DFT results

Calculations on BaZrO3 in R-3c with r2SCAN meta-GGA yield a VB1–VB2 splitting of 0.00 eV.
Calculations on RbNaRuO4 in P2_1/m with HSE06 hybrid DFT yield a computed bandgap of 2.64 eV.
With r²SCAN+rVV10, we obtain for Rb2Cd2Po2S in C2/m a mean Bader charge on rubidium atoms of 0.79 e, a mean Bader charge on cadmium atoms of 0.59 e, a mean Bader charge on polonium atoms of -0.79 e and a mean Bader charge on sulfur atoms of -1.19 e.
Calculations on La6ScZn5 in Cmmm with r2SCAN meta-GGA yield a ħω_p (intraband, unscreened) of 2.47 eV, a minimum unscreened ħω_p over polarizations of 2.36 eV, a lowest plasmon excitation energy of 11.67 eV, a Q_LSP (−ε′/ε″) at 633 nm of 0.38, a solar-weighted absorptance of an optically thick sample of 36 % and a light transmittance τ_v of a 10 nm layer of 24 %.
Calculations on K4MgU3N8 in R-3m with r²SCAN shifted to the HSE06 gap yield a n(0) of 2.41, a high-frequency relative permittivity of 5.82, a RI at 589 nm of 2.57, a double refraction at long wavelengths of 0.432, a birefringence at a wavelength of 589 nm of 0.540 and a ν_d of 11.
Calculations on Ni6CuAl5 in Immm with r2SCAN meta-GGA yield a stiffness coefficient c11 of 320 GPa, a stiffness coefficient c12 of 167 GPa, a stiffness coefficient c13 of 52.5 GPa, a stiffness coefficient c22 of 202 GPa, a stiffness coefficient c23 of 166 GPa and a stiffness coefficient c33 of 317 GPa.
With r²SCAN+rVV10, we obtain for In2Sn3Bi2 in Pnnm an In–Sn nearest-neighbor distance of 3.05 Å, a closest Sn–Sn contact distance of 3.09 Å and a Sn–Bi nearest-neighbor distance of 3.16 Å.
With r2SCAN meta-GGA, we obtain for TiPd9Sb2 in P4/mmm an imaginary part of the interband dielectric function at 0.5 eV of 51, an imaginary part of the interband dielectric function at 0.75 eV of 51, an imaginary part of the interband dielectric function at 1 eV of 45, an imaginary part of the interband dielectric function at 1.25 eV of 35, an imaginary part of the interband dielectric function at 1.5 eV of 36 and an imaginary part of the interband dielectric function at 2 eV of 34.
Calculations on Ba6GaGe2 in Immm with r2SCAN meta-GGA yield a formation enthalpy of -0.45 eV atom⁻¹.
With r2SCAN meta-GGA, we obtain for V6FeCo in Pm-3 a mean V Bader volume of 11.1 Å³, a mean Fe Bader volume of 16.0 Å³ and a mean Co Bader volume of 16.2 Å³.
Calculations on NaOsF6 in Fm-3m with r2SCAN meta-GGA yield a total magnetic moment per atom of 0.00 μB per atom.
Calculations on Ca2NiCu3 in P6_3/mmc with r2SCAN meta-GGA yield a mean Bader charge on calcium atoms of 1.27 e, a mean Bader charge on nickel atoms of -0.75 e and a mean Bader charge on copper atoms of -0.60 e.